Computed values

wurtzite AlN in P6₃mc, #186, nitrogen vacancy, charge -2, spin 1/2, about Cs symmetry, nucleus: Al with 3 N at 1.95 to 1.96 Å, 2.69 Å from the atom with the most spin, mean of 2 alike
functional: HSE06 hybrid DFT
remark: the isotropic part lacks core polarization
²⁷Al isotropic hyperfine coupling constant: 315 MHz
²⁷Al anisotropic hyperfine constant b (A∥ = a + 2b): 20.2 MHz

HfO₄Si in I4₁/amd, #141, oxygen divacancy (V_{O}–V_{O}), charge -3, spin 1/2, about C1 symmetry, nucleus: Hf with 6 O at 2.11 to 2.68 Å and 1 Hf at 3.06 Å, 3.06 Å from the atom with the most spin
functional: PBEsol on HSE06 geometries
Voronoi spin population of the atom: 0.197 electrons

Si₂Ti in Fddd, #70, freestanding [010]-oriented nanowire, 0.57 nm in diameter,, axes chosen so that a < b < c, 15-atom Ti₅Si₁₀ repeat unit, axial transport at 300 K
functional: PBEsol on rescaled r2SCAN geometries
remark: not checked against measurements; partly reconstructed from the ideal cut
G_ball (ΔEF = -0.2 eV): 0.974 G₀
G_ball (ΔEF = -0.1 eV): 0.528 G₀
G_ball (ΔEF = +0.1 eV): 0.446 G₀
G_ball (ΔEF = +0.2 eV): 1.20 G₀

the gas-phase protolysis WH2Cp2 + N2H4 → WH(NH2NH)Cp2 + H2
functional: ωB97M-V//ωB97X-D3(BJ)
remark: this method missed its lab check on transition metals' reaction enthalpies
ΔH of reaction at 298 K: 43.5 kJ/mol
reaction Gibbs energy ΔrG at 100 °C and 1 bar: 57.9 kJ/mol
reaction Gibbs energy ΔrG at 200 °C and 1 bar: 61.4 kJ/mol
reaction Gibbs energy ΔrG at 300 °C and 1 bar: 64.6 kJ/mol
reaction Gibbs energy ΔrG at 400 °C and 1 bar: 67.5 kJ/mol

amorphous SiO₂ film surface with an areal OH density of 4.1/nm², reaction O-H* + Hf(MeCp)2Me2 → O-Hf(MeCp)2Me* + CH4 (Hf(MeCp)2Me2 = dimethylbis(methylcyclopentadienyl)hafnium) at a full inhibitor layer of (dimethylamino)trimethylsilane (bound by SiMe3(NMe2) + H* → SiC3H9* + C2H7N; 2.8 per nm²), slab cell with a surface area of 1.45 nm²
functional: HSE06-D3(BJ)//r2SCAN+rVV10
remark: not checked against measurements; a spectator ligand has slipped on or left its metal; one patch of a glass that a learned potential made; the slab has a lower form
ΔEr for forming the adsorbed products from the non-interacting reactants: 0.95 eV
ΔE_rxn (separated reactants → separated products): 0.60 eV

SnCl₄ adsorbate on a hydroxylated TiO₂(001) anatase surface with a terminal OH coverage of 4.7 per nm², not dissociated, surface concentration 0.78E14 cm-2
functional: r2SCAN+rVV10
remark: the real surface's reconstruction is left out
E_def(surface): 0.44 eV
E_def(adsorbate): 0.69 eV
interaction energy of the strained adsorbate and surface in the distortion/interaction analysis: -1.96 eV
nonlocal dispersion contribution to the adsorption energy: -0.35 eV
ΔZPVE upon adsorption: 0.02 eV
maximum harmonic frequency of the adsorbate: 362 cm^-1

Mo(NH₂)I₃* → Mo(NH₂)I₂* + I* on the Mo/N-terminated β-Mo₂N(001) surface
functional: optB88-vdW//rev-vdW-DF2
remark: this method puts whole depositions too far uphill; the program warned about an electronic state; close to its periodic image, so may depend on the cell's size
ΔE_rxn (species adsorbed separately): -0.44 eV

the reaction acac* + NH3* → Hacac* + NH2* on Cu(111), Hacac: acetylacetone (enol), acac: acetylacetonate
functional: harmonic transition-state theory on rev-vdW-DF2
remark: this method missed its lab check on barriers
log10(k_rev/s⁻¹) at 300 °C, per site at unit coverages: 10.0

reaction Ru(PhEt)(chd)* + O* → Ru(cyclo[C(CHCH3)CHCHCHCHCH])(chd)* + OH* on Ru(0001) precovered with 5.0 O per nm², 1.59 nm² cell, PhEt: ethylbenzene, chd: 1,3-cyclohexadiene
functional: harmonic transition-state theory on optB88-vdW//rev-vdW-DF2
remark: the same calculation in rev-vdW-DF2 missed its lab check on clean surfaces' barriers; may be too fast, as any rise to the separated fragments isn't counted
log10 of the forward rate constant in s⁻¹ at 200 °C, per site at unit coverages: -0.8
log10 of the forward rate constant in s⁻¹ at 300 °C, per site at unit coverages: 1.8
log10 of the forward rate constant in s⁻¹ at 400 °C, per site at unit coverages: 3.6

yttrium-doped wurtzite AlN (8.33% of cation sites), (0001) film, 0% epitaxial strain, one Al₄₄Y₄N₄₈ SQS supercell
functional: DFT-LDA
remark: the same calculation in r2SCAN+rVV10 missed its lab check
thickness coupling coefficient kt²: 10.5 %

β-Si₃N₄(0001) with surface group densities of 6.0 nm⁻² for OH and 6.0 nm⁻² for NH, etch step (*N)2(*NH)Si(OH) + HF(g) + HF(g) → (*N)2SiF(OH)···*NH2 + HF(g) (HF adding across the Si-N back bond (to *NH), with a second HF as the proton's relay), 1.50 nm² slab model
functional: HSE06-D3(BJ)//r2SCAN+rVV10
remark: not checked against measurements; the surface is metastable, as it has a lower form
simultaneous adsorption energy of both reactant molecules (below zero when bound): -1.09 eV
ΔE (separated reactants → separated products): 0.49 eV
energy of reaction for the most favourable site examined, with reactants and products at infinite separation: 0.42 eV
reaction energy before product desorption (relative to isolated reactants): -0.10 eV
desorption energy of the gas-phase product: 0.59 eV

monoclinic HfO2 in P21/c, C on O's site, charge +3, at a 3-fold site of O, C1 symmetry, local vibrational mode: the highest of 2
functional: r2SCAN meta-GGA
remark: its lab check passed, but had no case like this
harmonic frequency: 1031 cm^-1
harmonic vibrational wavenumber after ¹²C → ¹³C isotopic substitution of the defect's C: 1006 cm^-1
harmonic LVM frequency with one ¹⁶O located 1.39 Å from the defect C replaced by ¹⁸O: 1014 cm^-1